First-principles data

SnGeO3 in P21/c, holes | HSE06 + spin-orbit coupling | Seebeck coefficient at 900 K and a carrier concentration of 1e+18 cm⁻³ 704 uV/K | Seebeck coefficient at 900 K and a carrier concentration of 1e+19 cm⁻³ 506 uV/K | Seebeck coefficient at 900 K and a carrier concentration of 1e+20 cm⁻³ 309 uV/K | Seebeck coefficient at 900 K and a carrier concentration of 1e+21 cm⁻³ 122 uV/K
4H-ZnS in P63mc, holes | r2SCAN + spin-orbit coupling | Seebeck coefficient at 900 K and a carrier concentration of 1e+18 cm⁻³ 721 uV/K | Seebeck coefficient at 900 K and a carrier concentration of 1e+19 cm⁻³ 523 uV/K | Seebeck coefficient at 900 K and a carrier concentration of 1e+20 cm⁻³ 327 uV/K | Seebeck coefficient at 900 K and a carrier concentration of 1e+21 cm⁻³ 146 uV/K
Zn3O(SO4)2 in Cmcm, holes | HSE06 + spin-orbit coupling | Seebeck coefficient at 900 K and a carrier concentration of 1e+18 cm⁻³ 746 uV/K | Seebeck coefficient at 900 K and a carrier concentration of 1e+19 cm⁻³ 547 uV/K | Seebeck coefficient at 900 K and a carrier concentration of 1e+20 cm⁻³ 350 uV/K | Seebeck coefficient at 900 K and a carrier concentration of 1e+21 cm⁻³ 161 uV/K
SrMg2Sb2 in P-3m1, conduction electrons | r2SCAN + spin-orbit coupling | Seebeck coefficient at 900 K and a carrier concentration of 1e+18 cm⁻³ -648 uV/K | Seebeck coefficient at 900 K and a carrier concentration of 1e+19 cm⁻³ -457 uV/K | Seebeck coefficient at 900 K and a carrier concentration of 1e+20 cm⁻³ -263 uV/K | Seebeck coefficient at 900 K and a carrier concentration of 1e+21 cm⁻³ -93 uV/K